Calculated properties

* HfS$_{5}$SeTiZr (space group Cm): rVV10 (remark: doubtful: the cell and its end members may not have kept one structure) mixing energy relative to HfZrTiS$_{6}$ and HfZrTiSe$_{6}$ in the Cm structure 1.545 meV/atom